First-principles data

Within DFT-r2SCAN, C replacing O adjacent to Y replacing Zr in monoclinic ZrO2 (global-minimum configuration found for each charge state) (remark: not checked against measurements) is found to have a relaxation volume in charge state 0 of 10.2 Å^3.
Within r²SCAN+rVV10, the band of the O-H stretch of hydrogen-bonded OH bonded to Si (one mode per cell) at the reacting site before the step O-HfCl2(OH)* + H2O → O-HfCl(OH)2* + HCl (earlier: HfCl4 binds at O-H and loses Cl as HCl, then H2O replaces the grafted group's Cl with OH, releasing HCl) on low-cristobalite SiO2(101) (single-silanol coverage: 4.9 nm⁻²) (A_cell = 1.6 nm²) is found to have a ⟨d⟩ of the stretching bonds of 0.979 Å, a Cartesian force constant of the bonded pair projected onto the bond axis of 40.9 eV/Å² and a H···O hydrogen-bond length of 1.76 Å.
Within RPBE, a single nickel atom on the (0001) face of magnesium (remark: the same calculation in r2SCAN+rVV10 missed its lab check on barriers; the adatom is metastable, as it's lower once it enters or rearranges the surface) is found to have a lowest hopping diffusion barrier of 0.064 eV.
Within LAK on r²SCAN geometries, a Ga atom (bonded to 4 O; 2.35 Å from the defect) at an O vacancy holding two H (charge +2; as one H on metal and a hydroxyl; the missing O was bonded to 1 In, 1 Ga and 1 Zn; nearest metals Ga at 1.7 Å, In at 2.3 Å, Zn at 2.4 Å, In at 3.3 Å and Zn at 3.4 Å) in amorphous In-Ga-Zn oxide (In:Ga:Zn = 2:1:2) (remark: such values missed their lab check; a learned potential made the glass) is found to have a C_Q(⁷¹Ga) of 29.1 MHz.
Within r²SCAN+rVV10, a freestanding HfO2 membrane with (101) faces and 6 cation layers, derived from the tetragonal P42/nmc polymorph (Miller indices referred to the 3.6 × 3.6 × 5.2 Å cell, 2 H2O per face, 2 Al_Hf + 1 V_O per 45 Å² surface cell, dopants in the middle layers) (remark: not checked against measurements) is found to have a ΔE_sol vs. corundum and monoclinic HfO2 of 0.633 eV per Al.
An F atom (bonded to B) of intact adsorbed BF3 on clean MgO(100) surface (surface coverage 0.71 nm⁻²) was studied in r²SCAN on r²SCAN+rVV10 geometries, where its initial-state Bader charge of F (no core hole) equals -0.86 e, its F Bader charge (core-hole state, incl. hole charge) equals -0.02 e and its Bader electron gain ΔN of the adsorbate in response to core ionization (overestimates the transferred charge) equals 0.12.
N replacing O adjacent to Ti replacing Hf in baddeleyite-type HfO2 (charge +2, spin 1/2, on the O site with 3 Hf at a mean 2.08 Å, about C1 symmetry, nucleus: Hf with 7 O at 2.06 to 2.26 Å, 3.1 Å from the atom with the most spin) was studied in DFT-HSE06 (remark: hardly checked against measurements for such a metal; the isotropic part lacks core polarization), where its ¹⁷⁷Hf isotropic hyperfine parameter a_iso equals 18.8 MHz and its axial part (A∥ − A_iso)/2 of the ¹⁷⁷Hf hyperfine tensor equals 1.71 MHz.
the reaction H2O + Mo(O)2(OH)(NHMo(O)2(OH)) → Mo(O)2(OH)(NH2) + Mo(O)2(OH)2 in aqueous solution (in pure water, 1 M undissociated molecules, continuum solvation only) was studied in ωB97M-V/C-PCM//B3LYP-D4 (remark: checked against only a few measurements), where its Gibbs free energy change for the reaction at 25 °C equals -64.5 kJ mol⁻¹.
Within DD-r²SCAN, Co replacing Ti in anatase TiO2 (total magnetization (μB): 2 for q = +1, 1 for q = 0) (remark: the same atoms are lower as another defect; a lower electronic state was found; such values missed their lab check) is found to have a vertical transition energy for radiative electron capture, initial charge state +1 of 1.63 eV and an E_abs for electron photoemission to the conduction band from q = 0 (vertical) of 3.87 eV.
Within DFT-r2SCAN, an In atom (bonded to 6 O; to 5 O without the defect; 2.67 Å from the defect) at interstitial H (charge +1; as a hydroxyl; nearest metals Ga at 2.7 Å, In at 2.7 Å, In at 2.8 Å, In at 2.9 Å and In at 3.0 Å) in amorphous In-Ga-Zn oxide (In:Ga:Zn = 4:1:1) (remark: not checked against measurements; a learned potential made the glass; includes a lasting rearrangement of the glass; without the cell's charged background, about 0.2 eV higher per unit of positive charge; with the core hole its sign may differ) is found to have an initial-state In 1s core-level binding energy shift relative to the In average in the defect-free film of 0.40 eV and an initial-state In 1s core-level binding energy shift relative to the same atom in the defect-free structure of -0.05 eV.
Within DD-PBE0 on HSE06 geometries, Mo on Si's site in 4H-SiC [P63mc] (4H polytype, charge 0, spin 1, on the quasi-cubic site of Si, about C3v symmetry, nucleus: Mo with 4 C at 2.02 to 2.07 Å, part of the defect and with the most spin) (remark: not checked against measurements) is found to have an eQV_zz/h for ⁹⁵Mo of -0.89 MHz.
Within HSE06+D3(BJ), V_Se+O near the a-Al2O3/1L-WSe2 interface (z = 1.6 Å into the WSe2 monolayer, with z = 0 at interface 1) (remark: one site in one model; one charge is only metastable; includes a wider rearrangement of the stack; an unsure charge correction; this method missed its lab check) is found to have an E(-2/-3) − Ev, 1L-WSe2 of 1.85 eV.
the reaction Ti(CH3CH(CH3)O)4* + H* → Ti(CH3CH(CH3)O)3* + CH3CH(CH3)OH* on Si/Ti-terminated C54-TiSi2(131) (axes a < b < c) was studied in harmonic transition-state theory on RPBE//rev-vdW-DF2 (remark: the saddle is only one stage's, and another may be higher; DFT didn't follow the whole path), where its lg(kf/s⁻¹) at 200 °C, site-normalised, unit coverages equals -2.1, its lg(kf/s⁻¹) at 300 °C, site-normalised, unit coverages equals 0.6, its lg(kf/s⁻¹) at 400 °C, site-normalised, unit coverages equals 2.5 and its log10 of the site-normalized backward rate constant in s⁻¹ at unit coverages, 300 °C equals -10.4.
Ca on Ga's site next to a vacancy of Ga in β-Ga2O3 [C2/m] (on the Ga site with 4 O neighbours at a mean 1.84 Å and the Ga site with 4 O neighbours at a mean 1.84 Å, net spin 3 μB at charge +3 and 4 μB at charge +2) was studied in DFT-r2SCAN (remark: it has rearranged away from the named sites; the same atoms are lower as another defect; the spin is unsure; one charge is never the lowest (negative U); one vibration describes it poorly; one charge would lose its carrier to a band; from an extrapolated curve; such values missed their lab check), where its Huang–Rhys factor S for relaxation in charge state +3 from the geometry of charge state +2 equals 48 and its Huang–Rhys factor S for relaxation in charge state +2 from the geometry of charge state +3 equals 130.
Within DFT (LDA), 2D TiOBr2 (monolayer, NbOI2 prototype) (paraelectric phase, fully relaxed) (remark: not checked against measurements) is found to have an E_tot − E_tot(polar) of 34.45 meV per 8-atom cell.
Si on Hf's site near the interface of HfO2 on Si(001) (3.5 Å into the amorphous HfO2 from interface 1, the upper (001) face of Si against HfO2, at a site bonded to 8 O, Fermi level at the VBM of Si, against Si and hcp Hf) was studied in DFT-r2SCAN (remark: one site in one model; not converged with the cell's size; not checked against measurements), where its formation energy, charge state 0 equals 2.91 eV.
Hf replacing La in hexagonal La2O3 [P-3m1] (charge +1, on the O site with 4 La at 2.37 to 2.45 Å, atom: O with 1 Hf at 2.17 Å and 4 La at 2.61 to 2.87 Å, 2.2 Å from the defect) was studied in r²SCAN ΔSCF (remark: such values missed their lab check), where its ΔEB(O 1s) relative to the same site in the perfect lattice equals 0.53 eV, its O 1s BE shift referenced to the mean over O sites in the pristine host equals 0.27 eV, its initial-state component of the oxygen 1s XPS chemical shift, referenced to the same crystallographic site in the defect-free host equals 0.37 eV and its screening contribution to the O 1s binding-energy shift with respect to the corresponding site in the pristine crystal equals 0.16 eV.
Within r²SCAN+rVV10 on rev-vdW-DF2 geometries, an ordered monolayer of the alcohol C4H10O (R-OH → RO* + H*, R = butyl, H* on a surface anion) on bare GaN(10-10) (3.04 molecules per nm², 1 per cell) (remark: this kind of calculation missed its lab check; such changes were mostly too negative) is found to have a coating-induced vacuum level shift without band bending of -0.30 eV.
Within RPBE//rev-vdW-DF2, HCOOH coadsorbed with EtCp on Ir(211) (EtCp preadsorbed at 1.6 nm⁻²) (lateral cell area: 1.82 nm²) (remark: the same calculation in rev-vdW-DF2 missed its lab check on clean surfaces; the clean surface's cell may differ in width) is found to have a ΔΔE_ads vs. clean surface (positive = weaker binding) of 0.16 eV.
An N atom (in Cl4H3N2Si2; bonded to H, N and Si; accepting an H bond from N) of the adsorbed product of the step N-Si(SiCl3)Cl2* + N2H4 → N-Si(SiCl3)Cl(NHNH2)* + HCl (earlier: Si2Cl6 binds at N-H and loses Cl as HCl; SiCl3 = trichlorosilyl) on (0001) surface of β-Si3N4 with NH2 and NH coverages of 6.0 and 6.0 nm⁻² (surface coverage 0.67 nm⁻²) was studied in r²SCAN ΔSCF on r²SCAN+rVV10 geometries (remark: not checked against measurements; the product may have lower forms), where its N 1s BE shift (reference: N attached to N and 2 H in N2H4 vapor) equals -2.16 eV, its initial-state contribution to the N 1s core-level shift relative to N bonded to 2 H and N in gas-phase N2H4 equals 0.00 eV and its N 1s final-state shift vs. N with 2 H and one N as nearest neighbors in N2H4 vapor equals -2.16 eV.
Within transition-state theory with Eckart tunneling on PBE0-D3(BJ)//ωB97X-D3(BJ), the gas-phase addition MoO2(acac)2 + BCl3 → MoO(BCl2O)(acac)2Cl (acac: acetylacetonate) (remark: not checked against measurements; overstated, as the saddle lies below the reactants; may be far slower at low pressure) is found to have a decadic logarithm of the reaction rate constant in cm³ per molecule per second at 100 °C in the high-pressure limit of -15.0, a decadic logarithm of the reaction rate constant in cm³ per molecule per second at 200 °C in the high-pressure limit of -15.2, a decadic logarithm of the reaction rate constant in cm³ per molecule per second at 300 °C in the high-pressure limit of -15.4 and a decadic logarithm of the reaction rate constant in cm³ per molecule per second at 400 °C in the high-pressure limit of -15.5.
Si2H6* → 2 SiH3* at the Co/Si-terminated CoSi(100) surface covered beforehand by 3.4 CH2CHCH2 per square nanometre (lateral cell area: 1.17 nm²) was studied in optB88-vdW//rev-vdW-DF2 (remark: the same calculation in rev-vdW-DF2 missed its lab check on clean surfaces' barriers; the layer rearranges into a higher form than its reference, and a lower one may exist; an adsorbed state may be short-lived; it may split as it lands; only an estimate, as no saddle converged), where its Ea from the adsorbed reactant equals 0.95 eV.
Nb substituting for Rh at the Σ3 (112)[1-10] symmetric tilt grain boundary in RhAl with the CsCl structure (one solute per 0.87 nm² of boundary area) was studied in DFT-r2SCAN (remark: not checked against measurements), where its Rice-Wang change in cleavage work per impurity atom (negative when embrittling), impurity at its minimum-energy site on either cleaved surface equals 0.22 eV, its W_sep(segregated) − W_sep(clean), solute at the lowest-energy site on either fracture surface equals 0.04 J/m² and its energy to transfer the solute from a substitutional site in bulk RhAl to its most stable site on either fracture surface equals -0.74 eV.
Within harmonic transition-state theory on RPBE//rev-vdW-DF2, acac* + H2O* → Hacac* + OH* on Cu(111) (Hacac: acetylacetone (enol), acac: acetylacetonate) is found to have a log10 of the site-normalized backward rate constant in s⁻¹ at unit coverages, 300 °C of 10.2.